{"compound": "rutile tin dioxide", "system": "defect pair of a nitrogen dopant on an oxygen site and the hydrogen interstitial (N(O)–H(i))", "method": "HSE06", "remark": "N_O–H_i(+5) may not be converged; the host may rearrange around N_O–H_i(+5)", "metastable transition level ε(5+/4+) measured from the VBM [eV]": 0.76, "metastable transition level ε(5+/4+) measured down from the CBM [eV]": 2.08}
{"compound": "zincite (zinc oxide)", "system": "defect pair of a silver dopant on a zinc site and an oxygen vacancy (AgZn–VO)", "method": "PBE0", "metastable transition level ε(+/0) measured from the VBM [eV]": 2.04, "metastable transition level ε(0/−) measured from the VBM [eV]": 1.99}
{"compound": "baddeleyite (zirconia)", "system": "defect pair of a strontium dopant on a zirconium site and an yttrium dopant on a zirconium site (SrZr–YZr)", "method": "r²SCAN", "remark": "the host may rearrange around Sr_Zr–Y_Zr(-1)", "metastable transition level ε(−/2−) measured from the VBM [eV]": 1.25}
{"compound": "low quartz (silica)", "system": "defect pair of a magnesium dopant on a silicon site and a tin dopant on a silicon site (MgSi–SnSi)", "method": "r²SCAN", "remark": "the host may rearrange around Mg_Si–Sn_Si(0)", "metastable transition level ε(+/0) measured from the VBM [eV]": -0.76}